Simulation summary

1. amorphous In-Ga-Zn oxide (In:Ga:Zn = 2:3:1), O atom (bonded to 1 In and 2 Ga; 2.71 Å from the defect) at interstitial H (charge +1; as a hydroxyl; nearest metals Ga at 2.5 Å, In at 2.6 Å, Ga at 2.7 Å, In at 2.9 Å and Ga at 2.9 Å): LAK on r2SCAN geometries (remark: such values missed their lab check; a learned potential made the glass) C_Q(¹⁷O) 4.93 MHz